First-principles data

- Ta2Co6B in Fm-3m, (111) surface, 16.9 Å film: SOGGA work function 5.16 eV
- Ni2SeS3 in P-3m1, 2D sheet, 2L: HSE06+D3(BJ) work function 5.28 eV
- Ti2Se3 in P21/m, (010) face, 3.5 Å thick film: DFT (r2SCAN) surface energy 0.48 J/m2
- Ag3Pd2Sn in C2: HISS+SOC theoretical band gap 0.00 eV
- SrCa5Ga4P8 in C2: SCAN+rVV10 electron effective mass 0.40 m_e
- LaIr2B2C in I4/mmm: v2-sregTM density of states within about 0.2 eV of the Fermi level 0.400 states/eV per atom
- RbCaVCl6 in P312, neutral Rb interstitial, 27-atom cell: DFT (r2SCAN) net spin moment of the cell 7 μB, largest spin moment on one atom 2.160 μB
- YZnGa3 in I4mm, (100) face, 12.5 Å thick film: N12 (remark: doubtful: it includes the strain energy of another functional's geometry) surface energy 0.89 J/m2
- CsTl2NbTe4 in I-42m, (100) face, 16.4 Å thick film: DFT (r2SCAN) theoretical smallest direct gap 1.470 eV
- YZnSn2, (100)-cut slab, thickness ≈ 9 Å, Si substituted for the outermost Sn: hybrid DFT (HSE06) theoretical band gap 0.00 eV
- CdHgO2 in Pmmn: r²SCAN+D3(BJ) density 10.45 g/cm³, mean distance to the nearest neighbour 2.351 Å, lattice constant a 3.395 Å, lattice constant b 4.725 Å, lattice constant c 6.834 Å, mean distance from Hg to its 2 nearest neighbours 2.363 Å
- Ba2Au3 in R-3m, (10-11) surface, 12.2 Å film: rMGGAC work function 1.78 eV
- YPd2Sb in P63/mmc, (10-10) face, 11.7 Å thick film: HSE03 density of states within about 0.2 eV of the Fermi level 0.531 states/eV per atom
- GdFe2 in Fd-3m, neutral point defect C_i, supercell of 24 atoms: MS-PBEl density of states within about 0.4 eV of the Fermi level 0.901 states/eV per atom, spin polarisation near the Fermi level -33.36 %, net spin moment of the cell 82.8 μB, largest spin moment on one atom 6.711 μB
- Sr3Al2MoO9 in P-3m1, neutral point defect V_Sr (site 2 of 2), 45-atom host supercell, chemical potentials taken from the elemental phases: hybrid DFT (HSE06) (remark: doubtful: it includes the strain energy of another functional's geometry) formation energy 9.36 eV
- Cd2SnGeP4 in I-4, Bi substituting for Sn, 1 in 4: SCAN (remark: doubtful) net spin moment of the cell 0.111 μB, largest spin moment on one atom 0.011 μB
- PdAu in Pmma, (100) surface, 11.7 Å film: r²SCAN+SOC (remark: doubtful: it includes the strain energy of another functional's geometry) surface energy 1.22 J/m2
- LaCu3Ga4 in P4/mmm: DFT (r2SCAN) density of states within about 0.4 eV of the Fermi level 0.427 states/eV per atom
- IrAl6Si2 in P-62m, (10-10) surface, 11.5 Å film: r²SCAN+SOC work function 3.67 eV
- chalcopyrite AgInSe2, point defect As_In, substituted fraction x = 1/8: DFT (r2SCAN) substitution energy 2.41 eV
- tetragonal BaO2 in I4/mmm: DFT (PBEsol) (remark: doubtful) lattice constant c 6.754 Å [experimental value: a = 3.816, c = 6.851 Å (C11, tetragonal)]
- Zr4VN4 in I4/m, (101) face, 7.6 Å thick film: rev-vdW-DF2 density of states within about 0.2 eV of the Fermi level 0.763 states/eV per atom
- SrPd2Si2, (100)-cut slab, thickness ≈ 8 Å, Pt substituted for the outermost Pd: TM work function 3.83 eV
- Fr4ClBr3 in Pm-3m, neutral point defect Br_i, supercell of 32 atoms: DD-RSH-CAM theoretical widest gap near the Fermi level 3.731 eV, theoretical gap between filled and empty levels 2.726 eV, net spin moment of the cell 1 μB, largest spin moment on one atom 0.517 μB